Computed values

Compound  Space group  Theory  Bulk modulus [GPa]
intermetallic TiRh<sub>3</sub>Ga<sub>2</sub>  P-3m1  r2SCAN  213
YZr12C8O8  R-3m  r2SCAN  137
Na<sub>2</sub>Ge<sub>2</sub>Se<sub>5</sub>  Cmcm  r2SCAN+rVV10  21
InAsO4  Cmcm  r2SCAN+rVV10  85
Ta<sub>6</sub>Au<sub>5</sub>C<sub>4</sub> (tantalum gold carbide)  P3m1  r2SCAN  219
Sr<sub>2</sub>Bi<sub>3</sub>FeO<sub>12</sub> (strontium bismuth iron oxide)  P-1  r2SCAN  112
intermetallic Ti<sub>2</sub>MoCo<sub>6</sub>Ni<sub>3</sub>  R3m  r2SCAN  217
Ba<sub>24</sub>Co<sub>7</sub>O<sub>36</sub>(CO<sub>4</sub>)  P-4m2  r2SCAN+U  78